With HSE06 on r²SCAN+rVV10 geometries, we obtain for an unsupported (101) nanosheet comprising 6 cationic layers of orthorhombic Pca21-HfO2 (c as the polar axis, uptake of 3 H2O per surface plus transfer of 1 H⁺ from the positive to the negative surface, cell area 36 Å²) (remark: not checked against measurements) a surface energy σ (mean of both faces, relative to the crystal and free H2O at 0 K) of -0.04 J/m^2, an excess energy over the bulk monoclinic (P21/c) polymorph and free H2O molecules at 0 K of 59.2 meV per cation, an E(parent bulk) − E(monoclinic P21/c bulk) of 72.4 meV per cation and a ΔE_ads per cell for H2O on the clean film (negative for exothermic adsorption) of -8.908 eV.
With rev-vdW-DF2, we obtain for ZnEt2 adsorbed on bare cubic TaN(100), distorted (coverage 0.65 per nm², intact) (remark: the thin slab distorts; the surface is metastable, as it has a lower form) a min. d(Zn–Ta), adsorbate Zn to surface Ta of 2.80 Å.
With r²SCAN+rVV10 with HSE06 band edges, we obtain for interstitial O in gamma-InSe (space group R3m) (in the growth that favours it most, with chemical potentials relative to the elements of -2.8 eV for O) (remark: a lower state may be missing; the defect may not keep this charge in a larger cell; not checked against measurements) a ΔEf(q = -1) with the Fermi energy at the VBM of 3.06 eV.
With rev-vdW-DF2, we obtain for XeF2 adsorbed on bare Ir(111) (coverage 0.98 per nm², reacted: split into Xe (on Ir) and 2 × F (on Ir), 2 Xe-F bonds opened) a min. d(F–Ir), adsorbate F to surface Ir of 1.96 Å.